Calculated properties

Calculations on orthorhombic LaCeVN4 (lanthanum cerium vanadium nitride) (Cmcm, #63) with r²SCAN yield a plasma frequency of 1.07 eV, a rms Fermi velocity of 2.63 ×10⁵ m/s, a resistivity times mean free path of 139 ×10⁻¹⁶ Ω m², a lowest plasma frequency of 0.78 eV, a highest plasma frequency of 1.25 eV and a resistivity times mean free path along best axis of 121 ×10⁻¹⁶ Ω m².

Calculations on tetragonal Co-Rh-Ir compound CoRh4Ir5 (P4/mmm, #123) with r²SCAN yield a plasma frequency of 6.92 eV, a rms Fermi velocity of 4.93 ×10⁵ m/s, a resistivity times mean free path of 5.45 ×10⁻¹⁶ Ω m², a lowest plasma frequency of 4.53 eV, a highest plasma frequency of 7.85 eV and a resistivity times mean free path along best axis of 4.29 ×10⁻¹⁶ Ω m².

Calculations on monoclinic Sr-Pd-Ga compound Sr2PdGa2 (C2/m, #12) with r²SCAN yield a plasma frequency of 3.24 eV, a rms Fermi velocity of 4.17 ×10⁵ m/s, a resistivity times mean free path of 21.3 ×10⁻¹⁶ Ω m², a lowest plasma frequency of 1.83 eV, a highest plasma frequency of 4.59 eV and a resistivity times mean free path along best axis of 11.4 ×10⁻¹⁶ Ω m².

With r²SCAN, we obtain for tetragonal Sc-Hf-Ga compound ScHfGa2 (P4/mmm, #123) a plasma frequency of 5.25 eV, a rms Fermi velocity of 5.55 ×10⁵ m/s, a resistivity times mean free path of 11.1 ×10⁻¹⁶ Ω m², a lowest plasma frequency of 4.51 eV, a highest plasma frequency of 5.58 eV and a resistivity times mean free path along best axis of 9.88 ×10⁻¹⁶ Ω m².

With r²SCAN, we obtain for tetragonal Zr3Ge2 (zirconium germanide) (P4/mbm, #127) a plasma frequency of 3.36 eV, a rms Fermi velocity of 3.30 ×10⁵ m/s, a resistivity times mean free path of 14.9 ×10⁻¹⁶ Ω m², a lowest plasma frequency of 3.20 eV, a highest plasma frequency of 3.66 eV and a resistivity times mean free path along best axis of 12.5 ×10⁻¹⁶ Ω m².

Calculations on tetragonal Mg4Pd15Sb (magnesium palladium antimonide) (P4/mmm, #123) with r²SCAN yield a plasma frequency of 3.85 eV, a rms Fermi velocity of 3.41 ×10⁵ m/s, a resistivity times mean free path of 14.4 ×10⁻¹⁶ Ω m², a lowest plasma frequency of 3.53 eV, a highest plasma frequency of 4.00 eV and a resistivity times mean free path along best axis of 13.2 ×10⁻¹⁶ Ω m².

With r²SCAN, we obtain for YZrPt6 (P4/mmm) a plasma frequency of 3.64 eV, a rms Fermi velocity of 4.53 ×10⁵ m/s, a resistivity times mean free path of 19.1 ×10⁻¹⁶ Ω m², a lowest plasma frequency of 3.40 eV, a highest plasma frequency of 3.75 eV and a resistivity times mean free path along best axis of 18.4 ×10⁻¹⁶ Ω m².

Calculations on plattnerite (lead(IV) oxide) with r²SCAN yield a plasma frequency of 0.67 eV, a rms Fermi velocity of 2.29 ×10⁵ m/s, a resistivity times mean free path of 338 ×10⁻¹⁶ Ω m², a lowest plasma frequency of 0.65 eV, a highest plasma frequency of 0.71 eV and a resistivity times mean free path along best axis of 318 ×10⁻¹⁶ Ω m².

With r²SCAN, we obtain for tetragonal Ca4Ag2N (calcium silver nitride) (I41/amd, #141) a plasma frequency of 3.17 eV, a rms Fermi velocity of 3.92 ×10⁵ m/s, a resistivity times mean free path of 22.8 ×10⁻¹⁶ Ω m², a lowest plasma frequency of 2.44 eV, a highest plasma frequency of 3.47 eV and a resistivity times mean free path along best axis of 18.9 ×10⁻¹⁶ Ω m².

Calculations on monoclinic Ag-Au-Sn compound Ag2Au6Sn (C2/m, #12) with r²SCAN yield a plasma frequency of 6.76 eV, a rms Fermi velocity of 10.5 ×10⁵ m/s, a resistivity times mean free path of 11.8 ×10⁻¹⁶ Ω m², a lowest plasma frequency of 6.43 eV, a highest plasma frequency of 7.01 eV and a resistivity times mean free path along best axis of 11.2 ×10⁻¹⁶ Ω m².

Calculations on orthorhombic Mg2NiP (magnesium nickel phosphide) (Amm2, #38) with r²SCAN yield a plasma frequency of 4.82 eV, a rms Fermi velocity of 5.98 ×10⁵ m/s, a resistivity times mean free path of 13.7 ×10⁻¹⁶ Ω m², a lowest plasma frequency of 3.32 eV, a highest plasma frequency of 6.29 eV and a resistivity times mean free path along best axis of 8.72 ×10⁻¹⁶ Ω m².

Calculations on Ti8TaNb2 (C2/m) with r²SCAN yield a plasma frequency of 2.70 eV, a rms Fermi velocity of 2.05 ×10⁵ m/s, a resistivity times mean free path of 15.1 ×10⁻¹⁶ Ω m², a lowest plasma frequency of 2.51 eV, a highest plasma frequency of 2.90 eV and a resistivity times mean free path along best axis of 13.7 ×10⁻¹⁶ Ω m².